Computed values

- Al₄NiMg in Pmma: r²SCAN plasma frequency ω_p 5.05 eV, root mean square (RMS) electron velocity on the Fermi surface 7.61 ×10⁵ m/s, ρ_0 × λ 16.0 ×10⁻¹⁶ Ω m², minimum plasma frequency 4.38 eV, Drude plasma energy (maximum over directions) 5.60 eV, resistivity–mean free path product along the best axis 13.6 ×10⁻¹⁶ Ω m²
- AlGa₄Au₃Ca₂ in P4̄m2: r²SCAN Al quadrupolar coupling magnitude 5.05 MHz, highest-frequency Al NQR line 1.51 MHz